Calculated properties

crystal & space group & case & theory & remark & result \\
\hline
cassiterite (tin dioxide) & - & Ni_Sn center & r2SCAN with HSE06 band edges & - & (1-/2-) charge transition level below the CBM 0.26 eV \\
zircon scandium vanadate & - & Sc_i center & r2SCAN with HSE06 band edges & further charges may be stable & (2+/1+) charge transition level below the CBM 0.91 eV \\
Mg3WN4 & #31 & W_N center, crystallographic site 2a located at 0, 0.83, 0.14 & r2SCAN with HSE06 band edges & further charges may be stable & (2-/3-) charge transition level below the CBM 0.02 eV \\
Ta9VO25 & #82 & Cl_O center, at (x, y, z) = (0.06, 0.43, 0.49), Wyckoff 8g & r2SCAN with HSE06 band edges & - & (0/1-) charge transition level below the CBM 0.27 eV \\
Ca2VO4Cl & #57 & La_Ca center, Wyckoff position 4d (0.36, 0.53, 0.25) & r2SCAN with HSE06 band edges & further charges may be stable & (1+/0) charge transition level below the CBM 0.91 eV \\
SrZr4(PO4)6 & #148 & Tb_Sr center & HSE06 & 4f levels left out & (0/1-) charge transition level below the CBM 0.60 eV \\
anti-ReO3 copper nitride & - & Cd_Cu center & r2SCAN with HSE06 band edges & further charges may be stable & (1+/1-) charge transition level below the CBM 0.03 eV \\
BaAg2PdF6 & #12 & H_i center & r2SCAN with HSE06 band edges & - & (0/1-) charge transition level below the CBM 0.44 eV \\